Within optB86b-vdW, a GaSe-like AlSe monolayer supported on a polar α-In₂Se₃-like Ga₂Se₃ monolayer (1×1 on 1×1 cells, the polar layer strained to fit, as the polar layer's dipole switches from away from GaSe-type AlSe to toward it) (remark: not checked against measurements) is found to have a change in the electrostatic potential step (vacuum above minus below) of 2.188 V and a change in the mean electrostatic potential at GaSe-type AlSe's atoms relative to the polar layer's of 1.054 V.

Within HSE06-D3(BJ) on r2SCAN+rVV10 geometries, monolayer SnSe2 on a polar monolayer of CuBiP2Se6 (√3×√3 on 1×1 cells, rotated by 30°, the polar layer strained to fit, as the polar layer's dipole switches from away from SnSe2 to toward it) (remark: not checked against measurements) is found to have a change in the electrostatic potential step (vacuum above minus below) of 0.528 V.